Simulation summary

Compound & Case & Theory & Remark & Segregation energy from a substitutional site in bulk CuAl2 (negative if bound) (most stable site) [eV] \\
\hline
Mo_Cu at the (211) twin boundary in θ-CuAl₂ & A = 0.74 nm² per solute & GGA-PBEsol & not checked against measurements & -0.65 \\
Co substituting for Cu at the coincidence interface of Al-terminated θ-CuAl₂(001) with Ta-terminated WC-type TaN(0001) & 1 solute per 1.08 nm², 3:15 surface unit cell match, twist angle 15°, TaN strain 0.1% and -3.7% & r²SCAN & not checked against measurements; an idealized interface, with no sites tried inside the TaN & -0.39 \\